First-principles data

r²SCAN run on N₄Ta₃Ti in Pm3̄m finished: shear modulus G = 153 GPa, tensile modulus = 399 GPa
r²SCAN run on C₆Cs₂K₄Pd₃ in P31m finished: shear modulus G = 14 GPa, tensile modulus = 36 GPa
r2SCAN+rVV10 run on As₃Bi₆Sb₄Y in R3 finished: K0 = 44 GPa
r2SCAN, from the optical spectrum run on Al₂₈P₂₁Si₆ in P4̄m2, wavelength: 555, thickness: 200 finished: ħω_p (Drude) = 2.30 eV
Boltzmann equation in PET-MAD, on a structure that the potential relaxed and DFT didn't run on AuLaO₂ in R3̄m, temperature: 300 finished: relative weight of the Wigner coherence term in κ_lat at room temperature (BTE with an ML interatomic potential) = 1.14 %, proportion of heat-carrying phonon scattering due to 4-phonon interactions at room temperature (Peierls-Boltzmann equation, machine-learning force field) = 18.8 %, MFP below which phonons contribute 50% of κ_lat at room temperature (ML potential, BTE) = 53.9 nm, lattice thermal conductivity along the a axis at room temperature from the Boltzmann transport equation with a machine learning interatomic potential = 8.79 W m⁻¹ K⁻¹, κL along b at room temperature (BTE, MLIP) = 8.79 W m⁻¹ K⁻¹, c-axis phonon thermal conductivity κph at room temperature (Boltzmann transport equation, MLFF) = 10.95 W m⁻¹ K⁻¹
r²SCAN run on ordered Pt₃Ga₀.₅Al₀.₅ in Fm3̄m finished: net magnetization = 0.00 μ_B/atom
r2SCAN, with independent particles run on Os₃Ru in P6₃/mmc finished: film k at 193 nm = 3.02, optical constant n of the film at a wavelength of 193 nm = 1.04, thickness needed to block 193 nm light to OD 3 = 36 nm
phonons alone in r2SCAN, at 300 K run on half-Heusler AuLiSb finished: electron mean free path λ at room temperature (r2SCAN) = 2.8 nm
r2SCAN+U run on orthorhombic O₄Sr₂V finished: largest site-resolved magnetic moment = 0.72 μ_B, net magnetization = 0.00 T, FM stabilisation energy against the most favourable competing order = -2 meV per magnetic atom
r2SCAN+rVV10 run on La₈Mg₂P₃S₆ in R3̄m finished: calculated bandgap = 0.00 eV
HSEsol run on As₂BaCd₂ in I4/mmm finished: E_f = -0.71 eV/atom
r²SCAN run on La₂O₁₂Ta₃Y in C2/c finished: calculated bandgap = 4.63 eV
r2SCAN+rVV10 run on AsSeTa in Immm finished: mean atomic volume = 18.7 Å^3/atom
Boltzmann equation in PET-MAD, on a structure that the potential relaxed and DFT didn't run on CsBiSb in C2/m, temperature: 300 finished: directionally averaged lattice contribution to the thermal conductivity at room temperature (MLFF + BTE) = 0.43 W m⁻¹ K⁻¹, MLIP-BTE lattice thermal conductivity κL in the best-conducting direction at room temperature = 0.54 W m⁻¹ K⁻¹, LTC in the most thermally resistive direction at room temperature from the phonon Boltzmann equation with MLIP force constants = 0.33 W m⁻¹ K⁻¹, ratio of maximum to minimum directional lattice thermal conductivity at room temperature from the Boltzmann transport equation with a machine learning interatomic potential = 1.62, mean lattice contribution to the thermal conductivity at room temperature with all elements monoisotopic (Boltzmann equation, machine-learnt potential) = 0.43 W m⁻¹ K⁻¹, average phonon linewidth as a percentage of frequency at room temperature from a BTE calculation with a machine learning potential (MLP) = 5.53 %
r²SCAN run on hafnium molybdate (HfMo₂O₈) in P3̄m1 finished: maximum zone-center phonon frequency without the nonanalytic correction = 1024 cm⁻¹, Raman shift of the strongest line from 700 to 1400 cm⁻¹ = 786 cm⁻¹, Raman scattering efficiency of the strongest peak in the 700–1400 cm⁻¹ range = 468.5 10⁻⁹ per cm and steradian, area of the dominant Raman band in the 700–1400 cm⁻¹ window normalised to the whole-spectrum area = 42 %, Raman efficiency summed over all non-longitudinal modes between 700 and 1400 cm⁻¹ = 781.7 10⁻⁹ per cm and steradian
Boltzmann equation in r2SCAN run on WMoO6 in R3, temperature: 300 finished: mean κ_lat at room temperature obtained by solving the phonon Boltzmann equation with r2SCAN force constants = 4.33 W m⁻¹ K⁻¹, lowest directional κL at room temperature (r2SCAN, phonon BTE) = 4.24 W m⁻¹ K⁻¹, lattice thermal conductivity anisotropy ratio κ_max/κ_min at room temperature (BTE, r2SCAN) = 1.06, mean relative spectral width of the phonon modes at room temperature from Boltzmann transport theory at the r²SCAN level = 1.94 %, wave-like tunneling fraction of the lattice thermal conductivity at room temperature from the Boltzmann transport equation with r2SCAN = 15.89 %
a fit to the RPA's screening (on r2SCAN's bands) run on CaCuGeLiS₄ in Pc finished: screening wave vector = 1.23 Å⁻¹
r2SCAN+rVV10 run on BiSb2As in P4mm finished: charge-current spin polarization Pj (majority spin positive) = 0.00 %, rms group velocity of electrons at the Fermi energy = 6.98 10⁵ m/s, lowest Drude plasma frequency in any crystal direction = 0.85 eV, ρλ product = 69.5 10⁻¹⁶ Ω m², resistivity × electron MFP, best axis = 49.9 10⁻¹⁶ Ω m², ρ × λ (worst-case axis) = 327.9 10⁻¹⁶ Ω m²
r²SCAN run on As₂Be₂Zn in P4̄m2 finished: net magnetization = 0.00 μ_B/atom
r²SCAN run on B₂HoRh₃ in P6/mmm finished: bulk resistivity at room temperature = 33.9 uOhm cm
derived from AMSET without the carriers' screening of phonons (r2SCAN's bands fitted to HSE06's, with spin-orbit coupling), and from the phonons' Boltzmann equation (r2SCAN) run on thorium(IV) phosphide (Th₃P₄) in I4̄3d, temperature: 300 finished: maximum n-type thermoelectric figure of merit at 600 K (κL scaled from 300 K) = 0.39
r²SCAN run on Au₃In₂La in P6₃/mmc finished: E_f = -0.61 eV/atom
r²SCAN run on Bi₇O₁₆Ta in P1̄, temperature: 300 finished: lattice thermal conductivity along the c axis at room temperature (BTE, r2SCAN) = 3.77 W m⁻¹ K⁻¹
r²SCAN run on Rb4Re2O9 in P1 finished: mean atomic volume = 20.3 Å^3/atom
r2SCAN+rVV10 run on nitrosonium hexafluorophosphate ((NO)(PF₆)) in Cc finished: E_f = -2.14 eV/atom
r²SCAN run on B₃BeZr₂ in P6/mmm finished: r2SCAN resistivity of a square wire of width 8 nm at room temperature = 24.9 uOhm cm
r²SCAN run on N₇Sc₆Zr in R3̄ finished: bulk resistivity at room temperature = 12.6 uOhm cm
r2SCAN+rVV10 run on AgIr₃Rh₂Sb₄Se₈ in P3̄ finished: net magnetization = 0.00 μ_B/atom
r²SCAN run on Bi₅Ir₆S₂ (101̄4) surface in R3̄m finished: specific surface energy = 0.45 J m-2
r²SCAN run on Br₄SbSc₄Se in P2/c finished: shear modulus G = 11 GPa, tensile modulus = 29 GPa
r²SCAN run on Co₄In₁₁Mn in P2/m (remark: the magnetic order is undecided) finished: net magnetization = 0.39 μ_B/atom
r2SCAN+rVV10, harmonic run on MgHf9Ga2Sb4 in I-42m, element: Sb finished: softest optical mode frequency at the Γ point (r2SCAN, negative for an unstable mode) = 60 cm⁻¹, largest vibrational wavenumber at the Brillouin-zone centre (r2SCAN, LO shift omitted) = 382 cm⁻¹, lowest cell-doubling phonon frequency (r2SCAN, negative if imaginary) = 29 cm⁻¹, r2SCAN most negative phonon frequency (0 if no imaginary modes) = 0 cm⁻¹, max. phonon freq. (r2SCAN) = 382 cm⁻¹, avg. phonon freq. (DFT, r2SCAN) = 139 cm⁻¹